DFT results

Crystal	Space group	Functional	Magnetization M [Bohr magnetons per atom]
Na6Hg3F14	P3	r2SCAN	0.1
Co3S4	C2/m	r2SCAN	0.0
orthorhombic Fe3Ni3Al2	No. 47	r2SCAN	1.2
monoclinic ZnMoF6	No. 12	r²SCAN+U+rVV10	0.0
monoclinic FePdBr5	No. 15	r²SCAN+U+rVV10	0.0
monoclinic Y2Sc3Ga4	No. 14	r2SCAN	0.0
monoclinic Cu2In2O5	No. 13	r2SCAN	0.0
orthorhombic Ba2MnNbO6	No. 62	r²SCAN+U	0.0
hexagonal CoNb3S6	No. 182	r2SCAN	0.0
trigonal VMnGaC	No. 164	r2SCAN	0.6
monoclinic U4TiO4Se4	No. 12	r2SCAN	0.9
rhombohedral Ta3P6TeO24	No. 146	r2SCAN	0.0
hexagonal CoV4S8	No. 194	r2SCAN	0.0
hexagonal La5AgPb3	No. 193	r2SCAN	0.2
monoclinic CrSbO5	No. 15	r²SCAN+U	0.0
tetragonal TiNbAu4	No. 123	r2SCAN	0.2
tetragonal MgCoSn4	No. 123	r2SCAN	0.0
cadmium iron oxide spinel ferrite	-	r²SCAN+U	0.0
Mg2NiSbO6	P21/m	r²SCAN+U	0.1
monoclinic K3LaCe2S6	No. 12	r²SCAN+rVV10	0.2
tetragonal TiV5Mo2	No. 139	r2SCAN	0.4
triclinic C18H28CoN6O12	No. 2	r²SCAN+rVV10	0.0
Ba6Sb2NSe	P21/c	r²SCAN+rVV10	0.1
YCrWO6	P-31c	r²SCAN+U	0.3